With r2SCAN, with independent particles, we obtain for Pd5Sr2Sb3 in Ibam a film's extinction coefficient k at 248 nm of 1.59 and a film's refractive index n at 248 nm of 1.84.